Calculated properties

Task: estimate the r2SCAN+rVV10 result for Cs₄SnGe₃Cl₁₂ [Im3̄m].
Answer: field gradient Vzz (Cs) 1.24 ×10²¹ V/m², field gradient's asymmetry (Cs) 0.00, quadrupole coupling size (Cs) 0.103 MHz, highest NQR line (Cs) 0.022 MHz, field gradient Vzz (Sn) 0.00 ×10²¹ V/m² and field gradient Vzz (Ge) -2.21 ×10²¹ V/m²

Q: What does DFT-r2SCAN give for Cr2Ru [Fd-3m]?
A: The net moment is 0.00 μB per atom.

Task: estimate the r2SCAN+U result for InTiF₄ [C2/c].
Answer: bulk modulus 32 GPa

Task: estimate the DFT-r2SCAN result for Ba₂Zn₄Ga [P2₁/m].
Answer: states at the Fermi level 0.60 per eV per atom

Task: estimate the r2SCAN+rVV10 result for K₃Ce₃TiSe₈ [R3̄m].
Answer: volume 31.4 Å³ per atom

Q: What does DFT-r2SCAN give for Yb2FeC4 [Ibam]?
A: The energy of formation is -0.22 eV per atom.

Q: What does DFT-r2SCAN give for U₃Pt₃Sb₄ [I4̄3d]?
A: The volume is 23.4 Å³ per atom.

Task: estimate the DFT-r2SCAN result for BaSrAuGe₃ [Fmmm].
Answer: calculated band gap 0.00 eV